Computed values

Formula; Symmetry; Method; Modulus of elasticity in shear [GPa]; Elastic modulus [GPa]
LiGe₂SbTe₄; R3m; r2SCAN+rVV10; 21; 53
NaMgAlAs₂; P2/m; r²SCAN; 27; 67
Li₅CuBi₂; P4̄m2; r²SCAN; 25; 60
YGaSi; Cmcm; r²SCAN; 51; 128